formula & space group & system & functional & atomic magnetic moment of titanium [μB] \\
\hline
RuSi (ruthenium silicide) & Pm-3m & Ti-for-Ru substitution (Ti_Ru) & optB86b-vdW on r2SCAN geometries & 0 \\